Computed values

Formula; Symmetry; Functional; Bulk modulus [GPa]
Ag2HgSiS4; Pmn21, No. 31; r2SCAN+rVV10; 64
FeIn8(PF6)7F6; P1; DFT-r2SCAN; 13
YCu2Al5; Immm, No. 71; DFT-r2SCAN; 102
CoGa2F9; C2/m, No. 12; DFT-r2SCAN; 110
Cd2P2O7; P-1, No. 2; DFT-r2SCAN; 71
Cu2SnSe2S; Cmc21; r2SCAN+rVV10; 69
FeCo5Ga2; I4/mmm; DFT-r2SCAN; 180
Hf2NbC3; Pnma; DFT-r2SCAN; 268
NaTh4Se5; I4/mmm; DFT-r2SCAN; 90
CaMgTl; Pnma, No. 62; r2SCAN+rVV10; 39
RbFe2P2; I4/mmm, No. 139; DFT-r2SCAN; 41
HgCdSe2; I-42d; r2SCAN+rVV10; 54
TlC4N4H2; C2/c; DFT-r2SCAN; 17
Ba2Nb5O9; P4/mmm, No. 123; DFT-r2SCAN; 194
antiperovskite Ca3SnO; Pm-3m, No. 221; r2SCAN+rVV10; 62
Pb2MgTeO6; Fm-3m, No. 225; DFT-r2SCAN; 136
Sc2PbN; P63/mmc, No. 194; DFT-r2SCAN; 110
CrVS3; P21/m, No. 11; DFT-r2SCAN; 71
α-Na2MoO4; -; DFT-r2SCAN; 60
B2 NiGa; Pm-3m; DFT-r2SCAN; 178
Hg2CdO2(SeO4); P-1, No. 2; r2SCAN+rVV10; 68
Ba8AgGa2; C2/m, No. 12; r2SCAN+rVV10; 15
michenerite (BiPdTe); -; DFT-r2SCAN; 80
příbramite (CuSbSe2); Pnma, No. 62; DFT-r2SCAN; 43